Task: estimate the r²SCAN result for GdB6O9(OH)3 (R3c).
Answer: electron DOS effective mass 50 m0, CB effective density of states at room temperature 8.8e+21 cm⁻³, spacing of the two lowest conduction bands in the spin channel of the CBM 0.00 eV, energy offset to the CBM of the other spin channel 1.45 eV, valence-band hole effective mass 10 m0 and valence-band density-of-states effective mass 10 m0

Q: What does r²SCAN give for CaY2Ni4Al2 (C2/m, No. 12)?
A: The G is 34.7 GPa, the Young's modulus is 92.2 GPa, the Poisson's ratio (μ) is 0.33, the density is 5.12 g cm⁻³, the bulk modulus of elasticity is 89.5 GPa and the A^U is 0.83.